Simulation summary

orthorhombic CsPbI2Br (Pnma, #62), cell and ions relaxed in r2SCAN+rVV10 by HSE06 with spin-orbit coupling → calculated least direct gap 1.29 eV
Ca4LaO(BO3)3 (Cm) by HSE06+D3 → elastic constant C33 166 GPa, elastic constant C44 33.4 GPa, elastic constant C66 50.2 GPa